DFT results

* clean Ru(0001), reaction toluidine → C7H8N* + H* (by C-H scission; toluidine = p-toluidine), surface cell area 1.01 nm², p = 10 Pa: transition-state theory on optB88-vdW//r²SCAN+rVV10 (remark: r2SCAN+rVV10 missed its lab check on sticking probabilities; assumes that the H is carried off) log10(r_net / s⁻¹) per site at 150 °C, competing reactions neglected 4.1, log10(r_net / s⁻¹) per site at 250 °C, competing reactions neglected 4.3, log10(r_net / s⁻¹) per site at 350 °C, competing reactions neglected 4.3, log10(r_net / s⁻¹) per site at 450 °C, competing reactions neglected 4.3
* non-crystalline SiO2 with 4.1 surface OH groups per square nanometer, reaction O-H* + MoCl5 → O-MoCl4* + HCl at a full inhibitor layer of CF3COOH (bound by CF3COOH + OH* → C2O2F3* + H2O; 3.4 per nm²), surface cell area 1.45 nm², p = 10 Pa: transition-state theory on r²SCAN+rVV10 (remark: not checked against measurements; a higher saddle may lie on the way; one patch of a glass that a learned potential made; the slab has a lower form; with estimated vibrations) log10(r_net / s⁻¹) per site at 250 °C, competing reactions neglected -17.6, log10(r_net / s⁻¹) per site at 400 °C, competing reactions neglected -13.8, log10(r_net / s⁻¹) per site at 550 °C, competing reactions neglected -11.3